Calculated properties

compound; symmetry; case; theory; d_min(P-Co) [Å]
Co; Fm-3m; interstitial P, ferromagnetic, another low site, P next to 6 Co, host Co displaced off the lattice sites, 1.32 Å from the nearest ideal Co site; RPBE; 2.03